Simulation summary

At the r2SCAN with semicore states level, an O atom (bonded to 2 In and 1 Ga at 1.83 to 2.30 Å) in a-InGaZnO4 (cooling rate 270 K/ps) (non-defective cell, melt-quench realization 3) (remark: such values missed their lab check; a learned potential made the glass) shows a ¹⁷O QCC (C_Q) of 5.22 MHz.